substitutional Mn on Ni sites at the (110) twin boundary of MnP-type NiSi (substituting on the most compressed Ni site, one solute atom per 0.68 nm²) was studied in r²SCAN (remark: not checked against measurements), where its segregation energy from a substitutional site in bulk NiSi (negative if bound) equals -0.02 eV.